1. aminated monoclinic HfO2(001), with 3.8 bridging NH2 and 3.8 bridging OH per nm², then modified (added HCl: 5.7 per nm²), recoil ejection of NH4 from the surface, kick along the outward normal to the group NH4 as a whole, which has no covalent bonds to the surface and whose N lies 0.54 Å below the highest atom, 1.06 nm² cell at 0 K, one trajectory after a recoil of 1.122 eV, the departing fragment being the kicked atoms with any ligands that hung on them, less any that have broken away: r2SCAN molecular dynamics (remark: may be off, as the trajectory didn't conserve energy well) rise of the departing fragment (at 175.3 fs) 3.51 Å